formula, space group, case, method, remark, result
orthorhombic osmium diboride, -, -, r2SCAN, -, N(E) within ~0.2 eV of EF 0.183 states/eV per atom; orientationally averaged unscreened plasma frequency 4.664 eV; orientation-averaged ρλ product 15.52 10⁻¹⁶ Ω m²
Zn₄TeSe₃, #221, -, WC, -, N(E) within ~0.2 eV of EF 0.392 states/eV per atom
PtNiSi, P3m1, +1.2% uniaxial strain along [1-100], HSEsol, -, N(E) within ~0.2 eV of EF 0.297 states/eV per atom; energy relative to the unstrained structure 1.094 meV/atom; uniaxial tensile stress (negative in compression) 1.745 GPa
AuCrSc₂C, #123, under 4 GPa pressure, PBEsol, -, N(E) within ~0.2 eV of EF 0.639 states/eV per atom; spin polarization near EF -2.25 %
InTa₃, #123, +2.4% equibiaxial strain in (100), WC, -, N(E) within ~0.2 eV of EF 0.575 states/eV per atom; mean Fermi speed 3.521 10⁵ m/s; energy relative to the unstrained structure 13.82 meV/atom; average in-plane stress (tensile positive) 4.859 GPa
Cu3Al5, P2/m, -, r2SCAN, -, N(E) within ~0.2 eV of EF 0.272 states/eV per atom
Zr4RuAlN2, P-6m2, -, r2SCAN, -, N(E) within ~0.2 eV of EF 0.474 states/eV per atom
Ti3NbGa2N2, P3m1, -, AM05, -, N(E) within ~0.2 eV of EF 0.489 states/eV per atom
W2PtIr, Amm2, -, LDA, -, N(E) within ~0.2 eV of EF 0.756 states/eV per atom
AgMgSr, #139, -, WC, -, N(E) within ~0.2 eV of EF 0.702 states/eV per atom
Pt5Cd, P4/mmm, -, vdW-DF-C09, -, N(E) within ~0.2 eV of EF 1.294 states/eV per atom
NiPtRu₂, #65, +1.6% equibiaxial strain in (100), LAK, -, N(E) within ~0.2 eV of EF 1.497 states/eV per atom; mean Fermi speed 3.538 10⁵ m/s; energy relative to the unstrained structure 7.747 meV/atom; average in-plane stress (tensile positive) 5.653 GPa
PbInSb₂, #166, -, r2SCAN, -, N(E) within ~0.2 eV of EF 0.558 states/eV per atom; mean Fermi speed 8.840 10⁵ m/s
Hf4O, Pm-3m, -, PBEsol, -, N(E) within ~0.2 eV of EF 0.700 states/eV per atom; VRH shear modulus G 86.50 GPa; VRH Young's modulus 217.5 GPa; elastic modulus C11 240.4 GPa; elastic modulus C12 103.9 GPa; elastic modulus C44 101.4 GPa
GaAu₃Mg₄, #123, -, rVV10, -, N(E) within ~0.2 eV of EF 0.294 states/eV per atom
Ta6AgAu3, Amm2, -, PBEsol, -, N(E) within ~0.2 eV of EF 0.623 states/eV per atom
orthorhombic ruthenium diboride, -, "+1% (100) biaxial strain, out-of-plane dimension fixed", HISS, -, N(E) within ~0.2 eV of EF 0.103 states/eV per atom; energy relative to the unstrained structure 4.547 meV/atom; average in-plane stress (tensile positive) 8.158 GPa
BAl₄N₂As₃, #119, -, TASK, -, N(E) within ~0.2 eV of EF 0.086 states/eV per atom
PdNiSi2, Cm, -, optB88-vdW, -, N(E) within ~0.2 eV of EF 0.441 states/eV per atom; mean Fermi speed 5.646 10⁵ m/s
AlPdTi, #194, +2% equibiaxial strain in (0001), vdW-DF3-opt1, -, N(E) within ~0.2 eV of EF 0.681 states/eV per atom
Al₆Zn₂Rh, #189, -, r2SCAN+rVV10, doubtful, N(E) within ~0.2 eV of EF 0.323 states/eV per atom
V₅Si, #65, -, HSE06, -, N(E) within ~0.2 eV of EF 0.503 states/eV per atom
Nb2WMoC4, Cm, -, r2SCAN, -, N(E) within ~0.2 eV of EF 0.500 states/eV per atom
LaCoAl5, P4/mmm, at 1.5 GPa, PBEsol, -, N(E) within ~0.2 eV of EF 0.274 states/eV per atom